Calculated properties

BiCu₂O₄ [I4₁/a] | r2SCAN+U+rVV10 | density ρ: 8.27 g/cm^3 | energy above the convex hull of competing phases: 13 meV per atom